Within r²SCAN+rVV10, a single In adatom at a triangular-microfacet step edge (B step) on the (0001) face of Hf (remark: this method missed its lab check on metal adatoms; the slab's magnetism may be an artefact) is found to have an adsorption energy at the step's foot, from the free atom (negative if bound) of -3.910 eV. One carbon atom captured by a single vacancy in Os (No. 194) (equilibrated vacancies, P_CH$_4$ = P_H$_2$ = 1 bar, provided no compound phase forms) was studied in r2SCAN meta-GGA (remark: not checked against measurements), where its log10 of the solubility in C atoms per host atom (100 °C) equals -69.8, its log10 of the solubility in C atoms per host atom (400 °C) equals -36.0 and its log10 of the solubility in C atoms per host atom (800 °C) equals -20.1.